First-principles data

Sn5MgO6 (P4mm), (001) biaxial strain, ε_∥ = +1.6%, ε_⊥ = 0 | r2SCAN+D3(BJ) | hole mass (harmonic mean over directions): 1.434 m_e | energy relative to the unstrained cell: 4.854 meV/atom | mean in-plane stress, positive in tension: 3.028 GPa
Ga5AlP5As (Cm), at 0.5 GPa | LDA | hole mass (harmonic mean over directions): 0.226 m_e
MgZr2O5 (Cmcm), +0.75% (001) biaxial strain | GGA-PBEsol (remark: doubtful) | hole mass (harmonic mean over directions): 1.103 m_e
lead scandium tantalate (Amm2) | r²SCAN | hole mass (harmonic mean over directions): 0.645 m_e
HfPtS4 (P2/m), +1.6% (001) biaxial strain | GLLB-SC | hole mass (harmonic mean over directions): 0.577 m_e
LuYTa2O8 (C2) | r²SCAN | hole mass (harmonic mean over directions): 1.837 m_e | shear modulus (Hill average): 78.50 GPa | Young's modulus (Hill average): 203.9 GPa | Poisson's ratio (Hill average): 0.299 | longitudinal speed of sound in a polycrystal: 5.622 km/s
cubic NaTaO3 (Pm-3m), +3% shear strain between [110] and [001] | vdW-DF-C09 | hole mass (harmonic mean over directions): 1.587 m_e | energy relative to the unstrained cell: 2.838 meV/atom | shear stress: 2.458 GPa
SrBiSe2F, freestanding sheet | GGA-PBEsol | hole mass (harmonic mean over directions): 0.110 m_e
Al5C3N (P63mc) | PBEsol+D3(BJ) | hole mass (harmonic mean over directions): 0.853 m_e
ScGaAl2N4 (P-42m) | GGA-PBEsol | hole mass (harmonic mean over directions): 2.696 m_e | shear modulus (Hill average): 76.95 GPa | Young's modulus (Hill average): 202.0 GPa | elastic constant C11: 238.0 GPa | elastic constant C12: 147.7 GPa
HfZrO4 (P-4m2) | GLLB-SC (remark: doubtful) | hole mass (harmonic mean over directions): 2.323 m_e
silver(I) nitrate (R-3c), in the NaNO3 lattice | r²SCAN (remark: doubtful) | hole mass (harmonic mean over directions): 2.474 m_e
WMoO6 (P21/m), +3% biaxial strain in the (001) plane, other dimensions held | WC | hole mass (harmonic mean over directions): 1.842 m_e
InGaAl2N4 (Pm), +0.75% (010) biaxial strain | GGA-PBEsol | hole mass (harmonic mean over directions): 0.517 m_e | energy relative to the unstrained cell: 1.427 meV/atom | mean in-plane stress, positive in tension: 2.685 GPa
wurtzite boron nitride, uniaxial strain ε = +1.2% along [1-100] | GGA-PBEsol | hole mass (harmonic mean over directions): 0.690 m_e
VCoSi (F-43m) | LDA | hole mass (harmonic mean over directions): 0.644 m_e | shear modulus (Hill average): 113.5 GPa | Young's modulus (Hill average): 290.3 GPa | elastic constant C11: 370.5 GPa | elastic constant C12: 143.0 GPa
Li3TaSe2Te2 (Cc) | r²SCAN (remark: doubtful) | hole mass (harmonic mean over directions): 1.225 m_e
W2S3Te (Pmc21) | LDA | hole mass (harmonic mean over directions): 0.836 m_e
GeSiO4 (P-421m) | RPBE | hole mass (harmonic mean over directions): 1.313 m_e
Cu2InScO4 (P2/m) | revTPSS (remark: doubtful) | hole mass (harmonic mean over directions): 3.420 m_e
TlScF4 (P4/mmm) | r²SCAN (remark: doubtful) | hole mass (harmonic mean over directions): 1.493 m_e
InAl2GaS6 (R3), +3.6% (11-20) biaxial strain | revPBE | hole mass (harmonic mean over directions): 0.629 m_e
LuScTa2O8 (Cm) | r²SCAN | hole mass (harmonic mean over directions): 7.222 m_e
SrCdAsI (Pmm2) | PBE+D3(BJ) (remark: doubtful) | hole mass (harmonic mean over directions): 2.409 m_e